Calculated properties

* Si(100)-(2×1), with one H on each dimer atom, reaction Si-H* + GaMe3 → Si-GaMe2* + CH4 (ligand exchange on a hydrogen-ended surface), 1.18 nm² cell: rev-vdW-DF2//r2SCAN+rVV10 (remark: not checked against measurements) activation barrier relative to the adsorbed state 1.02 eV, transition state energy with respect to the isolated reactants 0.61 eV, E<sub>a</sub>,rev (from adsorbed products) 1.68 eV, overall reaction barrier, maximum energy rise from any state to a subsequent state, including product desorption 1.02 eV
* monoclinic HfO<sub>2</sub>(001) with a bridging hydroxyl coverage of 7.6 OH/nm², reaction O-H* + MoO2Cl2 → O-MoO2Cl* + HCl (first ligand exchange), 1.06 nm² simulation cell: HSE06-D3(BJ)//r2SCAN+rVV10 (remark: r2SCAN+rVV10 missed its lab check on barriers; a lower path may exist) activation barrier relative to the adsorbed state 1.86 eV, transition state energy with respect to the isolated reactants -0.36 eV, E<sub>a</sub>,rev (from adsorbed products) 1.52 eV
* Ge(100)-(2×1) with OH-Ge-Ge-H dimers, all oriented the same way along the row, reaction O-H* + ZrCl4 → O-ZrCl3* + HCl (first ligand exchange), 1.28 nm² simulation cell: ωB97M-V//r2SCAN+rVV10 (remark: r2SCAN+rVV10 missed its lab check on barriers) activation barrier relative to the adsorbed state 0.95 eV, transition state energy with respect to the isolated reactants -0.89 eV, E<sub>a</sub>,rev (from adsorbed products) 0.09 eV, overall reaction barrier, maximum energy rise from any state to a subsequent state, including product desorption 0.95 eV
* β-Si3N4(0001) with 6.0 OH and 6.0 NH per nm², carrying the product of Ru(dmbd)(CO)3 → Ru(dmbd)(CO)2* + CO, reaction Ru(dmbd)(CO)2* + H2 → RuH(CO)2(dmbd·H)*, 1.50 nm² periodic slab model: optB88-vdW//r2SCAN+rVV10 (remark: not checked against measurements; a lower path may exist; the saddle may be that of another motion; the slab has a lower form) activation energy from the adsorbed state 0.74 eV, TS energy relative to separated reactants 0.63 eV
* amorphous SiO<sub>2</sub> surface with a coverage of 4.1 OH/nm², etch step (*O)2SiF2 + H(g) → (*O)SiF2• + *OH (H• breaking the Si-O back bond, from the O side; once the site has reacted with 1 HF), 1.45 nm² cell, site where one silicon atom initially has bonds of 1.57 and 1.58 Å to fluorine and 1.60 and 1.61 Å to oxygen and loses the 1.61 Å bond: r2SCAN+rVV10 (remark: this method missed its lab check on barriers; a lower path may exist; one patch of a glass that a learned potential made; one site of one small amorphous model; semilocal DFT tends to lower or remove radicals' barriers; the surface is metastable, as it has a lower form) activation barrier relative to the adsorbed reactants 1.39 eV, barrier height relative to the separated reactants 1.35 eV, reverse activation energy 1.00 eV, overall E<sub>a</sub> (max. rise from any state to a later state) 1.39 eV
* Si<sub>0.5</sub>Ge<sub>0.5</sub>(001)-2×1 with Cl surface coverage, in-plane lattice constant fixed to that of Si (ε = −2.0%), reaction H(g) + Cl* → HCl(g) (abstraction by a radical) at a surface Si atom, 2.36 nm² simulation cell: r2SCAN+rVV10 (remark: this method missed its lab check on barriers; one random arrangement of the alloy) activation barrier relative to the adsorbed state 0.23 eV, transition state energy with respect to the isolated reactants 0.18 eV, E<sub>a</sub>,rev (from adsorbed products) 0.81 eV, overall reaction barrier, maximum energy rise from any state to a subsequent state, including product desorption 0.26 eV
* OH-terminated amorphous Al<sub>2</sub>O<sub>3</sub> (7.2 OH nm⁻²), reaction RuCpEt(CO)2 → Ru(C5H5)Et(CO)* + CO (RuCpEt(CO)2 = dicarbonyl(cyclopentadienyl)(ethyl)ruthenium), 1.11 nm² periodic slab model: HSE06-D3(BJ)//r2SCAN+rVV10 (remark: r2SCAN+rVV10 missed its lab check on barriers; includes a surface proton's move; one patch of a glass that a learned potential made; the slab has a lower form) activation energy from the adsorbed state 2.19 eV
* clean (110) facet of Mo, reaction SiH3(NiPr2) → C6H16NSi* + H* (by C-H scission; SiH3(NiPr2) = (diisopropylamino)silane), 1.12 nm² periodic slab model: r2SCAN+rVV10 (remark: this method missed its lab check on barriers) activation energy from the adsorbed state 0.70 eV, TS energy relative to separated reactants -2.59 eV